Computed values

Q: What does r²SCAN+SOC give for BiSc3Te2 (space group I4/mmm)?
A: The DOS near EF (about ±0.2 eV) is 0.639 states/eV per atom.

Task: estimate the PBEsol result for a (10-11) slab of Sn4CuPd2 (space group R-3m) (3.7 Å thick) (remark: doubtful).
Answer: DOS near EF (about ±0.2 eV) 0.695 states/eV per atom

Q: What does r²SCAN+SOC give for a (111) slab of cubic IrK2Br6 (11.7 Å thick)?
A: The DOS near EF (about ±0.2 eV) is 0.539 states/eV per atom.

Task: estimate the vdW-DF2 result for the (001) surface of Au5Cu6Zn (space group Immm) (17.7 Å film) (remark: doubtful).
Answer: DOS near EF (about ±0.2 eV) 0.309 states/eV per atom

Task: estimate the r2SCAN result for Ga2Ag2MgSr (space group P-3m1).
Answer: DOS near EF (about ±0.2 eV) 0.384 states/eV per atom

Task: estimate the r2SCAN result for a (110) slab of Zn2ScLa (space group P4/mmm) (7.3 Å thick).
Answer: DOS near EF (about ±0.2 eV) 0.910 states/eV per atom

Q: What does HSE12s give for a (001) slab of Hf2MgS4 (space group C2/m) (11.0 Å thick) (remark: doubtful)?
A: The DOS near EF (about ±0.2 eV) is 0.354 states/eV per atom.

Task: estimate the LDA result for a (10-11) slab of Ni3Si4 (space group R-3m) (9.3 Å thick).
Answer: DOS near EF (about ±0.2 eV) 0.426 states/eV per atom

Q: What does SOGGA give for the (010) surface of Hf3P (space group Cmcm) (5.1 Å film)?
A: The DOS near EF (about ±0.2 eV) is 1.306 states/eV per atom.

Q: What does r²SCAN+SOC give for Mo4TaTi (space group Cmmm)?
A: The DOS near EF (about ±0.2 eV) is 0.565 states/eV per atom.

Q: What does HSE06 give for a (11-20) slab of ordered NbW0.5Mo0.5C2 (space group P3m1) (7.4 Å thick)?
A: The DOS near EF (about ±0.2 eV) is 0.382 states/eV per atom.

Q: What does r²SCAN+rVV10 give for a (010) slab of Sn3AgNi3 (space group Cm) (4.1 Å thick)?
A: The DOS near EF (about ±0.2 eV) is 0.756 states/eV per atom.